Simulation summary

Formula; System; Functional; Remark; Net Mo growth per cycle (300 °C) [atoms/nm²]; Net Si growth per cycle (300 °C) [atoms/nm²]
thermal ALD of MoSi2 films on a (10-11)-oriented, Si-terminated hexagonal MoSi2 substrate by successive exposures to MoCl5 and SiH3CH3; doses: 10 Pa for 2 s then 100 Pa for 10 s, with 5 s purges; a mean-field microkinetic model on r2SCAN+rVV10//rev-vdW-DF2 (worse than guessing on published processes); "this model missed its lab check; some by-products' volatility is assumed; saturation is unsure, as dense layers rebuild the surface; no growth of MoSi2, with solid C favoured; that may be false, as this functional puts deposition too far uphill; the amount may depend on the film's assumed reach"; -0.089; -0.18